According to r²SCAN, a C substitutional on N in amorphous AlN (mean value for the sites sampled) (remark: the same calculation in HSE06 failed its lab check in oxides; a learned potential made the glass) has a (+2/+1) thermodynamic transition level above the valence band edge of 0.14 eV, a (+1/0) thermodynamic transition level above the valence band edge of 0.65 eV, a (0/-1) thermodynamic transition level above the valence band edge of 0.93 eV, a (+2/0) thermodynamic transition level above the valence band edge of 0.40 eV and a (+1/-1) thermodynamic transition level above the valence band edge of 0.79 eV.